Calculated properties

The Si–C complex (Si$_{\mathrm{Hf}}$–C$_{\mathrm{O}}$) in o-HfO$_2$ (Pca2$_1$, no. 29) (charge -2, at a 4-fold site of O, C1 symmetry, local vibrational mode: the highest of 2, mainly a stretch of Si-C) was studied in PBEsol at r²SCAN's lattice (remark: its lab check passed, but had no case like this), where its harmonic frequency ω equals 834 cm-1.

Pt segregated at the Σ5 (210)[001] symmetric tilt grain boundary in bcc Mo (Γ = 1/0.89 atoms/nm²) was studied in RPBE (remark: only its sign in r2SCAN was checked against measurements; the fracture surfaces are metastable), where its solute-induced change in the work of separation per solute atom in the Rice-Wang model, lowest-energy site on either fracture surface (negative = embrittling) equals -0.74 eV.

Hg substituting for Al in alpha-Al$_2$O$_3$ (charge 0, spin 1/2, about C1 symmetry, nucleus: O with 3 Al at 1.83 to 1.96 Å and 1 Hg at 2.28 Å, 2.69 Å from the atom with the most spin) was studied in r²SCAN on HSE06 geometries (remark: in a test radical the isotropic part was over 25% off the all-electron value), where its ¹⁷O Fermi contact term equals -14.5 MHz and its anisotropic part b of the ¹⁷O hyperfine interaction (A∥ = a$_{iso}$ + 2b) equals -13.8 MHz.

polar o-Hf$_{0.5}$Zr$_{0.5}$O$_2$ co-doped on the cation sublattice with Al (12.5%) and Mo (6.25%) (stress-free, one Hf$_{13}$Zr$_{13}$Al$_4$Mo$_2$O$_{64}$ SQS, most favourable unconstrained ferroelectric reversal path identified in a cell of 32 f.u.) was studied in HSE06 on r²SCAN+rVV10 geometries (remark: the saddle is unconfirmed), where its computed band-gap energy (at the transition state) equals 3.19 eV.

Within transition-state theory on HSE06-D3(BJ)//r²SCAN+rVV10, the reaction PHC(CH3)3* → PH2* + CH2C(CH3)2(g) (β-hydride elimination; the group's β H atom goes to the P atom that bore the alkyl) at the two atoms of one dimer (Ge-PHC(CH3)3 and Ge-H) on otherwise H-covered Ge(001) with a (2×1) reconstruction (2.56 nm² supercell) (remark: not checked against measurements; a lower path may exist; its electronic state is in doubt) is found to have a base-10 logarithm of the barrier-crossing rate constant in s⁻¹ at 300 °C of -8.4, a base-10 logarithm of the barrier-crossing rate constant in s⁻¹ at 400 °C of -4.9 and a base-10 logarithm of the barrier-crossing rate constant in s⁻¹ at 500 °C of -2.3.

Within HSE, Si-site Zn near the a-SiO$_2$/a-InGaZnO$_4$ interface (4-coordinated site (all O) in amorphous SiO$_2$, 1.1 Å away from interface 1) (remark: one site in one model; involves a charge at which the stack's own anions bond to each other; not converged with the cell's size; this method missed its lab check; includes rebonding) is found to have a mass-weighted distortion ΔQ (+2/+1) of 11.8 amu^½ Å.

hexagonal GaN (P63mc) with Hf substituting for 6.25% of the Ga atoms (2.7×10²¹ cm⁻³) (periodic neutral impurities, r2SCAN lattice of the undoped host, spin-orbit coupling neglected) was studied in HSE06 on r²SCAN geometries (remark: not checked against measurements; the mass is rough, as the band is strongly mixed), where its Fermi velocity relative to that of the undoped band, corrected for supercell zone folding equals 0.92.

Within optB86b-vdW on r²SCAN geometries, Ir in solid solution in HfN (Fm$\bar{3}$m, no. 225) (chemical-potential range limited by precipitation of the pure elements or by vacancies forming spontaneously, without other compounds as competing phases) (remark: not checked against measurements) is found to have an equilibrium interstitial diffusion activation energy Q in the Hf-rich limit, measured from its lowest-energy site of 7.19 eV and an equilibrium interstitial diffusion activation energy Q in the N-rich limit, measured from its lowest-energy site of 7.33 eV.

The Mg–Al complex (Mg$_{\mathrm{Ga}}$–Al$_{\mathrm{Ga}}$) in β-Ga$_2$O$_3$ (C2/m, no. 12) (lowest-energy configuration for each charge state) was studied in HSEsol (remark: the supercell may bias an open shell's anisotropy; not checked against measurements), where its biaxial strain coefficient of the formation energy, (001) plane, tensile strain positive, charge state q = 0 equals -11 meV/% and its dE_f/dε (uniaxial stress ∥ [100], tensile ε > 0, q = 0) equals -1 meV/%.

Os on Sn's site in rutile SnO2 (P42/mnm) (net spin 1 μB at charge +3 and 0 μB at charge +2) was studied in HISS (remark: such values missed their lab check), where its photon energy of vertical emission on electron capture at charge +3, if radiative equals 2.80 eV and its Franck-Condon photoionization energy for hole release from charge +3 equals 1.25 eV.

The Hf–Ge complex (Hf$_{\mathrm{Al}}$–Ge$_{\mathrm{Al}}$) in w-AlN (lowest-energy configuration for each charge state) was studied in r²SCAN (remark: not checked against measurements), where its (0/1-) CTL above the VBM equals 4.13 eV, its pressure coefficient of the (0/-1) transition level relative to the valence band maximum equals 6 meV/GPa and its pressure coefficient of the energy separation from the (0/-1) level up to the CBM equals 36 meV/GPa.

Within ωB97M-V/SMD//B3LYP-D4, aqueous Ga-O scission with OH⁻ as the etching species (GaCl$_2$(H$_2$O)-OGa(OH)$_2$(H$_2$O) cluster for Ga$_2$O$_3$) (microsolvated by 3 additional H2O, c(etchant) = 1 mol/L, bond hydrolysis) (remark: this method missed its lab check; the metal has fewer neighbors than in many solids, so may react far more easily than its film; the metal may hold too few waters; ωB97M-V's barriers on metals are below measured ones; forms with a further bridge, which can be much lower, were left out) is found to have a Gibbs free energy barrier at 25 °C (largest rise from the reactants or any preceding minimum) of 27.8 kJ mol⁻¹ and a log10 of the per-bond transition state theory rate in s⁻¹ at 25 °C in 1 M etchant of 7.9.

Within rev-vdW-DF2, O adsorbed on Pd(111) (O coverage 15.1 atoms/nm² (9 per cell), most weakly bound adatom at its most stable site, the rest staying adsorbed) (remark: metastable, as a structure with a displaced host atom lies over 1 eV lower) is found to have a signed vertical distance of O above the clean slab's top atoms of 1.20 Å, a nearest O–Pd separation of 2.00 Å and a r(O···O) to the closest other O in the layer of 2.76 Å.

Within r²SCAN, Hf-site Zn near the a-HfO$_2$/a-In$_3$GaZn$_2$O$_8$ interface (2.0 Å deep into the amorphous HfO$_2$ from interface 1, 8-fold coordinated by O, Fermi level at a-In$_3$GaZn$_2$O$_8$ VBM, hcp Zn and hcp Hf as references) (remark: one site in one model; includes a wider rearrangement of the stack; not converged with the cell's size; not checked against measurements) is found to have a defect formation energy in charge state -1 of 9.39 eV and a defect formation energy in charge state -2 of 9.85 eV.

Within r²SCAN+rVV10, a parallel-plate capacitor of wurtzite-type AlN(0001) with both Pt(111) plates grounded (8 cation planes thick, fcc Pt strained to fit the film, abrupt single-domain model, with 1 N removed and 1 O added for each outermost cation at its top interface, polarized toward the top interface) (remark: not checked against measurements) is found to have a mean out-of-plane polar cation–anion displacement δ$_z$ in the bulk crystal of 0.59 Å.

Within HSE, interstitial O near the interface of Al2O3 on GaN(0001) (0.0 Å into the GaN from interface 2, the N face, (000-1), of GaN against Al2O3, bonded to 3 Ga at charge +2, bonded to 3 Al at charge -2, Fermi level at the VBM of GaN, against O2 molecules) (remark: one site in one model; includes a wider rearrangement of the stack; the defect moves or rebonds away from this site; its depth differs with its charge; not checked against measurements) is found to have a defect formation energy in charge state +2 of -1.95 eV and a defect formation energy in charge state +1 of -0.21 eV.